Crystal & System & Method & Remark & Result \\
\hline
Al(CH$_3$)$_3$I on Mo(110) & - & rev-vdW-DF2 & an adsorbate has partly split; a pose with a barely broken bond is lower; some starts fell apart, so it may be short-lived & minimum adsorbate–surface I–Mo distance 2.86 angstrom; maximum Al-C bond length within the adsorbate 1.98 angstrom; Al–I bond length in the adsorbate 3.19 angstrom \\
SiHI$_3$* on Si-terminated Mo$_5$Si$_3$(110) & - & rev-vdW-DF2 & - & minimum adsorbate–surface I–Mo distance 2.83 angstrom; maximum I-Si bond length within the adsorbate 2.62 angstrom; Si–H bond length in the adsorbate 1.50 angstrom \\
EtI adsorbed on bare β-Mo2N(001) & coverage 0.69 per nm², intact & r2SCAN+rVV10 & the surface is metastable, as it has a lower form; at best metastable, as a reacted form is lower in r2SCAN+rVV10 & shortest I-Mo bond length between adsorbate and surface 2.87 angstrom; largest Δd(I-C) on adsorption 0.168 angstrom; largest change in C-C bond length on adsorption -0.012 angstrom; largest Δd(C-H) on adsorption 0.008 angstrom \\